First-principles data

When an intermediate complex in the ligand exchange ScBr3 + Ga(CH3)3 → Sc(CH3)Br2 + Ga(CH3)2Br in the gas phase (S = 0, new bonds formed and old bonds not yet broken) is calculated with ωB97X-D3(BJ), the r_Ga–Br (bond formed during the reaction) is 2.59 Å and the Mayer bond order of the new Ga–Br bond made by the reaction is 0.33.